Within r2SCAN+rVV10, irarsite (IrAsS) (No. 198) (temperature: 300) is found to have a lattice thermal conductivity in its best direction at 300 K by the Boltzmann equation in r2SCAN of 39.17 W/(m K), a mean lattice thermal conductivity with one isotope of each element at 300 K by the Boltzmann equation in r2SCAN of 39.59 W/(m K), a share of the heat-carrying phonons' scattering that is by four-phonon collisions at 300 K by the Boltzmann equation in r2SCAN of 1.9 %, a free path beyond which half of the heat is carried at 300 K by the Boltzmann equation in r2SCAN of 210.1 nm, a lattice thermal conductivity along a at 300 K by the Boltzmann equation in r2SCAN of 39.17 W/(m K) and a lattice thermal conductivity along b at 300 K by the Boltzmann equation in r2SCAN of 39.17 W/(m K).
CuAg3Si2Te6 (No. 1) was studied in r2SCAN+rVV10, where its lattice thermal conductivity in its best direction at 300 K by the Boltzmann equation in r2SCAN equals 0.60 W/(m K).
Within DFT (r2SCAN), GaZnON (No. 26) is found to have a lattice thermal conductivity in its best direction at 300 K by the Boltzmann equation in r2SCAN of 43.23 W/(m K).
Within r2SCAN+rVV10, MgAg2SiTe4 (No. 82) (temperature: 300) is found to have a lattice thermal conductivity in its best direction at 300 K by the Boltzmann equation in r2SCAN of 0.86 W/(m K), a mean lattice thermal conductivity with one isotope of each element at 300 K by the Boltzmann equation in r2SCAN of 0.85 W/(m K), a share of the heat-carrying phonons' scattering that is by four-phonon collisions at 300 K by the Boltzmann equation in r2SCAN of 27.7 %, a free path beyond which half of the heat is carried at 300 K by the Boltzmann equation in r2SCAN of 30.5 nm, a lattice thermal conductivity along a at 300 K by the Boltzmann equation in r2SCAN of 0.86 W/(m K) and a lattice thermal conductivity along b at 300 K by the Boltzmann equation in r2SCAN of 0.86 W/(m K).